According to r²SCAN, BaMg3Rh2 in Cmcm, orthorhombic has a L* of 82, a color coordinate a* of -1, a CIELAB b* (+ yellow, − blue) of 7 and a CIE 1976 a,b chroma of 7. According to r²SCAN, Na6P4O10·4H2O in P-1, triclinic has a bulk modulus divided by modulus of rigidity of 1.93, a compressional wave velocity of 5.52 km s⁻¹, a vt of 3.06 km s⁻¹, an average acoustic velocity of 3.41 km s⁻¹, a Debye temperature θD of 453 K and a minimal lattice thermal conductivity (k_min) of 1.3 W/m·K. At the r²SCAN level, BaPd(SO4)2 in C2/m, monoclinic shows an electron density-of-states effective mass of 12 m₀, an effective density of states for electrons at T = 300 K of 1e+21 per cm³, an energy separation between the two lowest conduction bands of 4.61 eV, a hole effective mass of 5.5 m₀, a hole DOS effective mass of 13 m₀ and a hole effective density of states (Nv) at 300 K of 1.1e+21 per cm³. According to r²SCAN, La2Pd2Au in Cmmm, orthorhombic has a shear modulus of 17.7 GPa, a tensile modulus of 49.4 GPa, a Poisson ratio (ν) of 0.40, a density ρ of 9.55 g cm⁻³, a bulk modulus of 80.4 GPa and a universal elastic anisotropy index of 2.3.